DFT results

PET-OMat-S+D3(BJ) (machine-learned potential) gives Na3Cs2Br5 in C2/m, monoclinic an elastic Debye temperature of 150.0 K.